cleavage of the Si–Si bond in the Si cluster model Si(SiH3)2(OH)-SiH3 by HCl in water, 1 M pre-complexed etchant, +3 explicit H2O, direct reaction, no adduct formed by PBE0-D3(BJ)/SMD//B3LYP-D4 (remark: this method missed its lab check; the change with temperature is unreliable) => log₁₀(k_TST/s⁻¹) per bond (80 °C, [preassociated etchant] = 1 M) -6.6
aqueous oxidation of the Si-Si bond of SiF-Si at a corner of a ten-atom cage cut from silicon and capped with H, as on a (111) face (a cluster model of silicon) by HO2⁻, 3 more waters included explicitly, 1 mol dm⁻³ etchant, oxidation proceeds stepwise by ωB97M-V/C-PCM//B3LYP-D4 (remark: this method missed its lab check; the change with temperature is unreliable) => log10 k (Eyring, per bond, k in s⁻¹, 80 °C, 1 M etchant) 3.0
Si-Si bond oxidation in an aqueous medium with HO2⁻ as the oxidant (silicon represented by a Si(SiH3)2(OH)-SiH3 cluster), 1 mol L⁻¹ etchant, stepwise oxidation mechanism, no extra explicit waters by DLPNO-CCSD(T)/CBS//B3LYP-D4 plus ωB97M-V/SMD solvation (remark: this method missed its lab check; the change with temperature is unreliable; with so few waters the separated reactants lie too high, so the etchant seems too reactive) => log10 k (Eyring, per bond, k in s⁻¹, 80 °C, 1 M etchant) 6.4
aqueous cleavage of the Hf-O bond of Hf(OH)3-OAl(OH)2(H2O) (a cluster model of doped or mixed HfO2) by HF with H3O⁺, 3 additional explicit water molecules, 1 M preassociated etchant, incoming ligand binds to the metal first by LC-ωPBE-D3(BJ)/SMD//B3LYP-D4 (remark: this method missed its lab check; the change with temperature is unreliable; the metal has fewer neighbors than in many solids, so may react far more easily than its film; the metal may hold too few waters; ωB97M-V's barriers on metals are below measured ones; forms with a further bridge, which can be much lower, were left out) => log₁₀(k_TST/s⁻¹) per bond (80 °C, [preassociated etchant] = 1 M) 6.3